First-principles data

When an In atom (bonded to 5 O; 3.77 Å from the defect) at interstitial H (charge +1; as a hydroxyl; nearest metals In at 2.5 Å, Ga at 2.6 Å, Ga at 2.7 Å, Zn at 2.7 Å and In at 3.0 Å) in InGaZnO4 in the amorphous state is calculated with HSE06 on r2SCAN geometries (remark: such values missed their lab check, which had only other elements; a learned potential made the glass), the ¹¹⁵In quadrupolar coupling constant C_Q is -277 MHz.
We ran DFT (r2SCAN) on an In atom (bonded to 5 O; 3.50 Å from the defect) at interstitial H (charge -1; as H on metal; nearest metals Ga at 1.6 Å, In at 2.2 Å, Ga at 3.0 Å, Zn at 3.0 Å and Ga at 3.3 Å) in non-crystalline In–Ga–Zn oxide with [In]:[Ga]:[Zn] = 2:3:1 (remark: such values missed their lab check, which had only other elements; a learned potential made the glass; usually not the lowest form at this charge; includes a lasting rearrangement of the glass) and found that its ¹¹⁵In quadrupolar coupling constant C_Q is 157 MHz and its quadrupolar asymmetry is 0.83.
We ran DFT (r2SCAN) on an In atom (bonded to 5 O; 2.81 Å from the defect) at an O vacancy holding one H (charge +1; as H on metal; the missing O was bonded to 2 In, 1 Ga and 1 Zn; nearest metals Ga at 2.0 Å, Zn at 2.2 Å, In at 2.4 Å, In at 2.6 Å and In at 2.8 Å) in non-crystalline In–Ga–Zn oxide with [In]:[Ga]:[Zn] = 4:1:1 (remark: such values missed their lab check, which had only other elements; a learned potential made the glass) and found that its ¹¹⁵In quadrupolar coupling constant C_Q is 331 MHz and its quadrupolar asymmetry is 0.46.
We ran HSE06 on r2SCAN geometries on an In atom (bonded to 6 O; 3.87 Å from the defect) at interstitial H (charge -1; as H on metal; nearest metals Zn at 1.7 Å, Zn at 1.8 Å, In at 2.6 Å, In at 2.9 Å and Ga at 3.0 Å) in non-crystalline In–Ga–Zn oxide with [In]:[Ga]:[Zn] = 5:1:6 (remark: such values missed their lab check, which had only other elements; a learned potential made the glass; usually not the lowest form at this charge) and found that its ¹¹⁵In quadrupolar coupling constant C_Q is -223 MHz.
When an In atom (bonded to 6 O at 2.09 to 2.28 Å) in non-crystalline In-Zn oxide of metal composition In:Zn = 1:1 (defect-free, quenched sample 3) is calculated with HSE06 on r2SCAN geometries (remark: such values missed their lab check, which had only other elements; a learned potential made the glass; the sign means little, as η is near 1), the ¹¹⁵In quadrupolar coupling constant C_Q is -128 MHz.
We ran HSE06 on r2SCAN geometries on an In atom (bonded to 6 O; 3.41 Å from the defect) at interstitial H (charge +1; as a hydroxyl; nearest metals Ga at 2.3 Å, In at 2.6 Å, In at 2.8 Å, In at 3.0 Å and In at 3.0 Å) in non-crystalline In-Ga oxide of metal composition In:Ga = 3:1 (remark: such values missed their lab check, which had only other elements; a learned potential made the glass) and found that its ¹¹⁵In quadrupolar coupling constant C_Q is 298 MHz.
We ran LAK on r2SCAN geometries on an In atom (bonded to 6 O at 2.09 to 2.32 Å) in amorphous In-Ga-Zn oxide (In:Ga:Zn = 3:1:2) (defect-free, quenched sample 7) (remark: such values missed their lab check, which had only other elements; a learned potential made the glass) and found that its ¹¹⁵In quadrupolar coupling constant C_Q is 232 MHz.
When an In atom (bonded to 6 O; 3.89 Å from the defect) at an O vacancy holding two H (charge 0; as two H on metals; the missing O was bonded to 3 In; nearest metals In at 1.7 Å, In at 2.3 Å, In at 2.3 Å, In at 3.1 Å and In at 3.6 Å) in amorphous In-Ga-Zn oxide (In:Ga:Zn = 10:1:1) is calculated with LAK on r2SCAN geometries (remark: such values missed their lab check, which had only other elements; a learned potential made the glass), the ¹¹⁵In quadrupolar coupling constant C_Q is 201 MHz.